Simulation summary

Au2Pb in Fd-3m, -1% biaxial strain in the (001) plane
functional: r2SCAN
strain energy per atom: 1.644 meV per atom
average in-plane stress (tensile positive): -1.184 GPa

MnZnSe2 in C2/m, no. 12, -1% biaxial strain in the (001) plane
functional: PET-OMat-S (machine-learned potential)
strain energy per atom: 1.533 meV per atom
average in-plane stress (tensile positive): -1.247 GPa

Co4NiSi10 in C2/m, no. 12, -1.6% uniaxial strain along [001]
functional: GFN1-xTB (tight binding)
strain energy per atom: 1.008 meV per atom
tension-positive uniaxial stress: -1.495 GPa

In5Ga2P4As3 in R3m, no. 160, +3% biaxial strain in the (11-20) plane, other dimensions held
functional: PBE
strain energy per atom: 18.38 meV per atom
average in-plane stress (tensile positive): 3.564 GPa

SrC2N2S2 in C2/c, -2.4% uniaxial strain along [010], other dimensions held
functional: PBE
strain energy per atom: 1.632 meV per atom
tension-positive uniaxial stress: -1.115 GPa

BiSbSe2Te in R3m, +1.5% biaxial strain in the (0001) plane, other dimensions held
functional: LDA
strain energy per atom: 4.585 meV per atom
average in-plane stress (tensile positive): 1.685 GPa

ZnS in P3m1, no. 156, -3% biaxial strain in the (0001) plane, other dimensions held
functional: Stillinger-Weber (force field)
strain energy per atom: 28.96 meV per atom
average in-plane stress (tensile positive): -9.881 GPa

Hf4NbN5 in I4/mmm, no. 139, -2.4% biaxial strain in the (100) plane
functional: PET-OMat-S (machine-learned potential)
strain energy per atom: 19.59 meV per atom
average in-plane stress (tensile positive): -11.75 GPa

ZrTi2N3 in P-3m1, -1.5% biaxial strain in the (10-10) plane
functional: PET-OMat-S (machine-learned potential)
strain energy per atom: 7.157 meV per atom
average in-plane stress (tensile positive): -7.444 GPa

NiAs-type ScTe in P63/mmc, +2% biaxial strain in the (0001) plane
functional: PET-OMat-S (machine-learned potential)
strain energy per atom: 4.171 meV per atom
average in-plane stress (tensile positive): 1.316 GPa

MgZn3O4 in Cm, no. 8, +1.2% biaxial strain in the (100) plane
functional: PBEsol
strain energy per atom: 2.100 meV per atom
average in-plane stress (tensile positive): 2.366 GPa

cotunnite-type SrH2 in Pnma, -2.4% biaxial strain in the (001) plane
functional: SevenNet-0 (machine-learned potential)
strain energy per atom: 3.831 meV per atom
average in-plane stress (tensile positive): -1.754 GPa

Ge5Si3 in P3m1, no. 156, +1.5% biaxial strain in the (0001) plane
functional: r2SCAN
strain energy per atom: 6.092 meV per atom
average in-plane stress (tensile positive): 2.918 GPa

Cu2FeGeS4 in Fmm2, +1.5% shear strain between [010] and [001]
functional: SevenNet-l3i5 (machine-learned potential)
strain energy per atom: 0.417 meV per atom
shear stress component: 0.476 GPa

HfZrC2 in R-3m, no. 166, +2.25% shear strain between [1-100] and [11-20]
functional: PET-OMAD-S (machine-learned potential)
strain energy per atom: 2.865 meV per atom
shear stress component: 3.321 GPa

matlockite (PbFCl) in P4/nmm, no. 129, -1% biaxial strain in the (100) plane
functional: PET-OMAD-S (machine-learned potential)
strain energy per atom: 0.909 meV per atom
average in-plane stress (tensile positive): -0.760 GPa

InAlO3 in P63/mmc, +1% biaxial strain in the (10-10) plane
functional: LDA
strain energy per atom: 1.940 meV per atom
average in-plane stress (tensile positive): 3.157 GPa

4H-SiC in P63mc, -2.4% biaxial strain in the (0001) plane, other dimensions held
functional: PBEsol+D3(BJ)
strain energy per atom: 24.21 meV per atom
average in-plane stress (tensile positive): -16.55 GPa

Al2AsSb in Cm, no. 8, +0.8% biaxial strain in the (100) plane
functional: PBEsol
strain energy per atom: 1.277 meV per atom
average in-plane stress (tensile positive): 1.012 GPa

rock-salt SnSe, -2% biaxial strain in the (001) plane
functional: PBE
strain energy per atom: 9.926 meV per atom
average in-plane stress (tensile positive): -3.032 GPa

PbTiBr6, 2D sheet, +3.2% uniaxial strain along a shortest lattice vector
functional: MACE-MPA-0 (machine-learned potential)
strain energy per atom: 1.335 meV per atom
2D uniaxial stress σ (positive in tension): 0.232 N/m

CuF2, 2D sheet, +2.4% biaxial strain in its plane
functional: PET-OMat-S (machine-learned potential)
strain energy per atom: 4.085 meV per atom
avg. in-plane σ2D (tension > 0): 0.854 N/m

Ag5In4Sn in Cm, no. 8, -1% biaxial strain in the (010) plane
functional: PET-MAD-S 1.6 (machine-learned potential)
strain energy per atom: 0.760 meV per atom
average in-plane stress (tensile positive): -0.562 GPa

Cd3Hg3Zn2Se8 in Cmm2, no. 35, +1.6% biaxial strain in the (001) plane
functional: PBEsol
strain energy per atom: 1.790 meV per atom
average in-plane stress (tensile positive): 0.683 GPa

MoW3S2Se6, 2D sheet, -3% biaxial strain in its plane
functional: GFN1-xTB (tight binding)
strain energy per atom: 22.04 meV per atom
avg. in-plane σ2D (tension > 0): -4.031 N/m

Ni3Ag3Al2 in Pmm2, no. 25, +2% biaxial strain in the (001) plane, other dimensions held
functional: PET-OMat-S (machine-learned potential)
strain energy per atom: 9.535 meV per atom
average in-plane stress (tensile positive): 5.107 GPa

HfTiO4 in P2_1, no. 4, -1.6% biaxial strain in the (001) plane
functional: PBEsol
strain energy per atom: 7.551 meV per atom
average in-plane stress (tensile positive): -7.077 GPa

Hf2Ti2S4TeSe3, 2D sheet, -1.5% uniaxial strain along a shortest lattice vector
functional: PBEsol
strain energy per atom: 2.007 meV per atom
2D uniaxial stress σ (positive in tension): -1.113 N/m

GeSi3C3Sn in C2, no. 5, +1.5% biaxial strain in the (001) plane
functional: PET-OMAD-S (machine-learned potential)
strain energy per atom: 5.357 meV per atom
average in-plane stress (tensile positive): 4.039 GPa

LaTaO4 in Cmc21, -3.6% biaxial strain in the (001) plane
functional: MACE-MPA-0 (machine-learned potential)
strain energy per atom: 23.29 meV per atom
average in-plane stress (tensile positive): -6.949 GPa

ZrTi4N5 in I4/m, no. 87, -4.5% uniaxial strain along [100], other dimensions held
functional: GFN1-xTB (tight binding)
strain energy per atom: 25.68 meV per atom
tension-positive uniaxial stress: -21.52 GPa

Sc2GeSiO7 in Cm, no. 8, -1.5% biaxial strain in the (001) plane
functional: rigid-ion Morse (force field)
strain energy per atom: 3.684 meV per atom
average in-plane stress (tensile positive): -3.323 GPa